First-principles data

| formula | system | functional | remark | log10(reaction probability per collision from the gas) at 300 °C, site blocking by the layer ignored |
|---|---|---|---|---|
| reaction HCOOH* → HCO* + OH* on Ru(10-15) precovered with 0.6 cymene per nm² | 1.69 nm² cell, cymene: p-cymene | harmonic transition-state theory on rev-vdW-DF2 | this method missed its lab check on clean surfaces' barriers; the search may have missed a lower arrangement of the layer; any barrier to entering the layer is left out | 0.0 |
| the reaction Si2H6* → SiH3SiH2* + H* on Mo(110) precovered with 7.1 F per nm² | 1.12 nm² cell | harmonic transition-state theory on RPBE//rev-vdW-DF2 | the barrier may be far too high, as the path may not begin at the reactant's lowest pose; the layer rearranges into a higher form than its reference, and a lower one may exist | 0.0 |